Simulation summary

Crystal  Space group  Case  Theory  Remark  Result
Y3PdZn3Si2  No. 189  -  DFT-LDA  -  near-Fermi-level density of states (DOS, window half-width ≈ 0.2 eV) 0.433 states/eV per atom
SbVS4  No. 10  isolated sheet, 1-layer-thick film  r2SCAN+rVV10  -  computed E_g 0.00 eV
BaScAuTe3  Cmcm  (110) surface, 8.3 Å film  r²SCAN  -  EA 3.26 eV
Hf3TiIn  No. 63  -  r²SCAN  -  computed E_g 0.00 eV
MgCd2S3  No. 36  (010) slab, film thickness 7.1 Å  HSE  -  computed E_g 3.14 eV
Cu2MnSiSe4  No. 31  -  r2SCANh  -  computed widest DOS gap near the Fermi level E_F 1.803 eV; computed energy gap between occupied and unoccupied states 1.803 eV; max. atomic spin moment m_s 4.504 μB
IrCo  No. 160  Ru_Co center (site 4 of 4), doped with 25% ruthenium  PBEsol+DMFT  not the ground state  max. long-lived d moment (PM state) 0.839 μB; largest instantaneous d-shell magnetic moment 1.655 μB
HfNiGe  No. 216  (110) slab, film thickness 12.3 Å  HSE  doubtful: it includes the strain energy of another functional's geometry  surface energy per unit area 2.42 J m⁻²
BaIrRhB2  No. 119  -  GGA-PBEsol  -  near-Fermi-level density of states (DOS, window half-width ≈ 0.2 eV) 0.247 states/eV per atom; G_Hill 60.99 GPa; Young's modulus (Voigt–Reuss–Hill average) 152.9 GPa; stiffness matrix element C11 265.4 GPa; stiffness matrix element C12 101.8 GPa; stiffness matrix element C13 37.62 GPa
Y3PdZn2  No. 123  N_i⁰ center, 24-atom cell, chemical potentials of the pure elements  SevenNet-0 (machine-learned potential)  -  energy of formation -1.70 eV
Mg2Cd3S4Se  No. 44  -  GGA-PBEsol  -  computed smallest direct gap 1.577 eV
MgIrP  No. 189  -  r²SCAN  -  near-Fermi-level density of states (DOS, window half-width ≈ 0.4 eV) 0.224 states/eV per atom
MgYAu4Al2  No. 166  V_Au⁰ center (14-fold site), 32-atom supercell  HSE  -  near-Fermi-level density of states (DOS, window half-width ≈ 0.4 eV) 0.303 states/eV per atom
K2NaGaAs2  -  (010) film, about 7 Å thick  r²SCAN  -  ionization energy 2.20 eV
IrPS3Se  No. 12  -  HSE06+D3  -  atomic volume 21.1 Å³/atom
BaIrRhP2  I-4m2  neutral Ir vacancy, 25-atom cell, from the pure elements  HSE  doubtful: it includes the strain energy of another functional's geometry  energy of formation 1.99 eV
Ta6AuSb  P-4m2  -  SevenNet-l3i5 (machine-learned potential)  -  enthalpy of formation -0.08 eV/atom
Cu4CoSnSiS7  No. 1  -  r2SCANh  not the ground state  max. atomic spin moment m_s 2.445 μB
CsNa2H3  Immm  -  HSEsol  doubtful  electron effective mass m* 0.49 mₑ
CoTi2Si2  No. 127  -  HSE  -  near-Fermi-level density of states (DOS, window half-width ≈ 0.4 eV) 0.297 states/eV per atom
Ta5Ru6Pt  Immm  (001) surface, 12.7 Å film  r²SCAN  -  surface energy per unit area 2.88 J m⁻²
Al4Se3SCl4  No. 156  -  PET-MAD-S 1.6+D3(BJ) (machine-learned potential)  -  atomic volume 25.0 Å³/atom
Sc3PTe  No. 11  -  PET-MAD-S 1.6 (machine-learned potential)  without LO-TO splitting  ω_max(Γ) 355 cm^-1
MgPd2Cu  No. 123  Pd_Mg⁰ center, 32-atom cell, chemical potentials of the pure elements  GGA-PBEsol  -  energy of formation 1.63 eV
Sc3As2  No. 62  (010) slab, film thickness 3.9 Å  HSE  doubtful: it includes the strain energy of another functional's geometry  surface energy per unit area 1.46 J m⁻²
AcSCl  No. 216  -  r²SCAN  -  computed E_g 4.12 eV
ScRuNiZn  No. 216  -  SevenNet-0 (machine-learned potential)  -  atomic volume 14.4 Å³/atom
Sc2SeS  No. 160  (11-20) slab, film thickness 5.5 Å  WC  -  near-Fermi-level density of states (DOS, window half-width ≈ 0.2 eV) 0.681 states/eV per atom
stannite Cu2ZnSiTe4  I-42m  Ni substituting for Zn, 1 in 4  r2SCAN+rVV10  doubtful: the moment doesn't fit the electron count, so bands are partly filled on this k-mesh  computed energy gap between occupied and unoccupied states 0.000 eV
Pd2Zn3Al2  C2/m  -  PET-OMat-S (machine-learned potential)  -  bulk modulus B 116 GPa
Sr2ZnPAs  No. 11  -  SOGGA  doubtful: it includes the strain energy of another functional's geometry  enthalpy of formation -0.83 eV/atom
NbVS5  P21/m  sheet, 1 layer  r2SCAN+D3(BJ)-ATM  -  near-Fermi-level density of states (DOS, window half-width ≈ 0.2 eV) 0.361 states/eV per atom